When AuNbZn in I4mm, no. 107 is calculated with DFT (r2SCAN), the mean Bader charge on niobium atoms is 0.84 e, the mean Bader charge on gold atoms is -0.80 e and the mean Bader charge on zinc atoms is -0.04 e.
When AgBaGe₂ in Cmcm, no. 63 is calculated with DFT (r2SCAN), the plasma energy ħω_p is 4.07 eV, the Fermi velocity v_F (rms) is 6.46 ×10⁵ m/s, the product of resistivity and mean free path is 20.4 ×10⁻¹⁶ Ω m², the smallest intraband plasma frequency is 2.44 eV, the largest principal value of ω_p is 5.11 eV and the resistivity × MFP along the best axis is 12.8 ×10⁻¹⁶ Ω m².
We ran DFT (r2SCAN) on GdHoO₂Se in P3m1, no. 156 and found that its net magnetic moment excluding Ho 4f moments is 0.00 μB per formula unit.
When YMgInGa in Pmmm is calculated with DFT (r2SCAN), the single-crystal elastic constant C11 is 128 GPa, the single-crystal elastic constant C12 is 39.4 GPa, the single-crystal elastic constant C13 is 40.2 GPa, the single-crystal elastic constant C22 is 116 GPa, the single-crystal elastic constant C23 is 23.2 GPa and the single-crystal elastic constant C33 is 114 GPa.